Si4Ge3C in P-43m, Bi_Si, 1/16 substitution | DFT-PBE | density of states within about 0.4 eV of the Fermi level: 0.157 states/eV per atom
InVSe4 in Pmn21 | DFT (LDA) | density of states within about 0.4 eV of the Fermi level: 0.571 states/eV per atom
Si2CGe in R3m | GFN1-xTB (tight binding) (remark: doubtful: it relaxed to a cell whose proportions differ from the given one's by over 8%) | density of states within about 0.4 eV of the Fermi level: 0.115 states/eV per atom
CoNiSi4 in P-1, neutral Ni-on-Si antisite (next to 1 Co and 3 Ni), 36-atom cell | DFT-PBEsol | density of states within about 0.4 eV of the Fermi level: 0.311 states/eV per atom